DFT results

- 4H-ZnS (space group P63mc), As substituting for S (site 1 of 2), 1 in 16: HSE03 (remark: doubtful) total spin moment m$_s$ of the cell 0.000 μB, maximum atom-resolved spin moment 0.000 μB
- Li16Nb2N8O (space group R-3), neutral Li vacancy (next to 6 Li and 4 N), 27-atom cell: vdW-DF total spin moment m$_s$ of the cell 1 μB, maximum atom-resolved spin moment 0.195 μB
- zinc-blende cadmium(II) selenide (space group F-43m, cubic), substitutional Cu on the Cd site (Cu$_\text{Cd}$), 1/16 substitution: r2SCAN (remark: doubtful) total spin moment m$_s$ of the cell 1 μB
- zinc-blende CdTe (space group F-43m), neutral Cd vacancy, 32-atom cell: PBE+D4 (remark: doubtful) total spin moment m$_s$ of the cell 0.130 μB, maximum atom-resolved spin moment 0.010 μB
- orthorhombic Hf3 O8 Zr1 (space group Pmm2, orthorhombic), neutral Li interstitial defect (Li$_\text{i}$), 24-site supercell: PBE (remark: doubtful) total spin moment m$_s$ of the cell 0.125 μB, maximum atom-resolved spin moment 0.049 μB
- CdMgTe2 (space group P3m1), In substituting for Cd, 11.1% In: PBEsol (remark: doubtful) total spin moment m$_s$ of the cell 0.500 μB, maximum atom-resolved spin moment 0.126 μB
- rhombohedral Li1 Na1 Nb2 O6 (space group R3, rhombohedral), neutral Li interstitial (Li$_\text{i}$), 40-site supercell: PBEsol total spin moment m$_s$ of the cell 0.998 μB, maximum atom-resolved spin moment 0.351 μB
- tetragonal AlPO$_4$ (aluminum orthophosphate) (space group I-4, tetragonal), substitutional Sn on the Al site (Sn$_\text{Al}$), 1/5 substitution: BLYP total spin moment m$_s$ of the cell 1 μB, maximum atom-resolved spin moment 0.352 μB
- layered hexagonal aluminium nitride (space group P6$_3$/mmc, hexagonal), neutral N vacancy (V$_\text{N}$), 32-site supercell: LDA (remark: doubtful) total spin moment m$_s$ of the cell 0.103 μB, maximum atom-resolved spin moment 0.006 μB
- orthorhombic Ge1 O8 Si3 (space group Pmmm, orthorhombic), neutral Si vacancy (V$_\text{Si}$) (site 2 of 3), 36-site supercell: PW91 (remark: doubtful: the moment doesn't fit the electron count, so bands are partly filled on this k-mesh) total spin moment m$_s$ of the cell 3.377 μB, maximum atom-resolved spin moment 0.565 μB
- monoclinic Cd5 S1 Se4 (space group Cm, monoclinic), substitutional Sb on the Cd site (Sb$_\text{Cd}$) (site 2 of 5), 1/15 substitution: r2SCAN+D4 (remark: doubtful: the moment doesn't fit the electron count, so bands are partly filled on this k-mesh) total spin moment m$_s$ of the cell 0.778 μB, maximum atom-resolved spin moment 0.224 μB
- β-trisilicon tetranitride, substitutional C on the N site (C$_\text{N}$) (site 2 of 2), 1/16 substitution: PBE+D3 total spin moment m$_s$ of the cell 1 μB, maximum atom-resolved spin moment 0.374 μB
- Y2GeSiO7 (space group Cm), F substituting for O (site 5 of 5), 1 in 21: PBE total spin moment m$_s$ of the cell 1 μB, maximum atom-resolved spin moment 0.161 μB
- orthorhombic NaNO$_2$ (sodium nitrite) (space group Imm2, orthorhombic), substitutional Se on the N site (Se$_\text{N}$), 1/8 substitution: PBE total spin moment m$_s$ of the cell 1 μB, maximum atom-resolved spin moment 0.470 μB
- trigonal C2 Hf1 Si1 (space group P3m1, trigonal), substitutional Ga on the Si site (Ga$_\text{Si}$) (site 2 of 2), 1/8 substitution: PBEsol (remark: doubtful: the moment doesn't fit the electron count, so bands are partly filled on this k-mesh) total spin moment m$_s$ of the cell 0.504 μB, maximum atom-resolved spin moment 0.087 μB
- rhombohedral As1 Li6 Sb1 (space group R-3m, rhombohedral), neutral As vacancy (V$_\text{As}$), 32-site supercell: r2SCAN (remark: doubtful) total spin moment m$_s$ of the cell 1 μB
- Hf2ZrS2Se4 (space group Cm), As substituting for S, 1 in 6: LDA (remark: doubtful) total spin moment m$_s$ of the cell 0.001 μB, maximum atom-resolved spin moment 0.000 μB
- MgGaAlO4 (space group Imma), neutral Ga vacancy, 28-atom cell: r2SCAN total spin moment m$_s$ of the cell 3 μB, maximum atom-resolved spin moment 0.389 μB
- orthorhombic Ge1 Li4 O1 S3 (space group Cmc2$_1$, orthorhombic), substitutional Ga on the Ge site (Ga$_\text{Ge}$), 1/4 substitution: PBE (remark: doubtful) total spin moment m$_s$ of the cell 0.136 μB, maximum atom-resolved spin moment 0.016 μB
- trigonal Al2 Ga1 N3 (space group P-3m1, trigonal), neutral N vacancy (V$_\text{N}$) (next to 3 Al and 3 Ga), 24-site supercell: MS2 (remark: doubtful) total spin moment m$_s$ of the cell 0.120 μB, maximum atom-resolved spin moment 0.010 μB
- tetragonal As4 Ge1 Si1 Zn2 (space group I-4, tetragonal), substitutional Bi on the Ge site (Bi$_\text{Ge}$), 1/4 substitution: HSE03 (remark: doubtful) total spin moment m$_s$ of the cell 0.500 μB, maximum atom-resolved spin moment 0.042 μB
- α-quartz SiO2 (space group P3121), neutral Si vacancy, 27-atom cell: PBEsol total spin moment m$_s$ of the cell 4 μB, maximum atom-resolved spin moment 0.830 μB
- MgCdZn2O4 (space group Amm2), Ag substituting for Cd, 25% Ag: r2SCAN+D3(BJ)-ATM total spin moment m$_s$ of the cell 1 μB, maximum atom-resolved spin moment 0.303 μB
- monoclinic Al5 As3 P2 (space group Cm, monoclinic), neutral As vacancy (V$_\text{As}$) (site 1 of 3), 30-site supercell: PBE+D3 total spin moment m$_s$ of the cell 1 μB, maximum atom-resolved spin moment 0.172 μB